1. triclinic Cu4ZnGe [P-1]: r2SCAN length of lattice vector a 2.686 Å, b 4.489 Å, cell parameter along the c axis 6.789 Å, ρ_calc 8.670 g/cm³, average nearest-neighbor distance ⟨dNN⟩ 2.566 Å
2. tetragonal Sc2TiIn [P4/mmm], on the lattice of Sc2ZrIn: PBEsol Debye temperature derived from elastic moduli 322.0 K
3. V2AlC MAX phase [P63/mmc]: BLYP DOS near EF (about ±0.2 eV) 0.585 states/eV per atom
4. Mg2Hg3Te5 [I-4m2], +0.8% biaxial strain in the (001) plane: HSE06 theoretical minimum direct band gap 1.045 eV, strain energy Es 0.565 meV per atom, average in-plane stress (tensile positive) 0.327 GPa
5. monoclinic Ca4Ni4Al [C2/m], +1.5% biaxial strain in the (010) plane: HSE06 strain energy Es 2.846 meV per atom, average in-plane stress (tensile positive) 1.423 GPa
6. tetragonal Na2ZnSiTe4 [I-4]: HSE06 (remark: doubtful: it relaxed to a cell whose proportions differ from the given one's by over 8%) effective mass of electrons 1.32 m_e
7. tetragonal In4NP2As [I-42m]: PBEsol (remark: doubtful: a label or description may not fit the structure that was computed) E_rel (reference: Pmm2 ordering, 29% unlike pairs) -23.54 meV per atom
8. tetragonal YFe2Al2 [I4/mmm], spins ferromagnetic: r2SCAN DOS near EF (about ±0.4 eV) 0.725 states/eV per atom, electron spin polarization in an energy window around EF -21.05 %, largest local spin magnetic moment μ_spin 2.105 μ_B
9. monoclinic C10H6O6 [C2/c]: GW (G0W0 from HSE06) theoretical minimum direct band gap 5.125 eV
10. monoclinic ordered Ba0.25Sr0.25Ca0.5ZnGe [C2/m]: LDA formation energy -0.57 eV per atom
11. rhombohedral Hf2Zr2N3 [R3m]: PET-MAD-S 1.6 (machine-learned potential) lowest zone-center optical phonon frequency (negative if imaginary) 54.64 1/cm
12. trigonal Bi2CN2O2 [P-3m1], +2.4% biaxial strain in the (10-10) plane: DD-PBE0 theoretical energy gap 2.85 eV
13. tetragonal Ti2MoAl [P4/mmm]: RPA@r²SCAN formation energy -0.31 eV per atom
14. rhombohedral LaRu2FeO6 [R3]: PET-OMat-S (machine-learned potential) Voigt–Reuss–Hill shear modulus 43.94 GPa, Young's modulus E in the Hill approximation 121.3 GPa, c11 262.8 GPa, c12 169.3 GPa, c13 136.9 GPa, c33 173.9 GPa
15. triclinic CrNi2S4 [P-1], on the lattice of CrV2S4: HSE06 theoretical energy gap 0.00 eV
16. rhombohedral ordered In0.2Al0.8As0.8Sb0.2 [R3m], +1% biaxial strain in the (0001) plane, other dimensions held: HSE06 theoretical energy gap 1.24 eV